Calculated properties

Calculations on Ca₅Cd₃ intermetallic (space group P4/mmm, #123) with r2SCAN yield a formation energy of -0.29 eV per atom.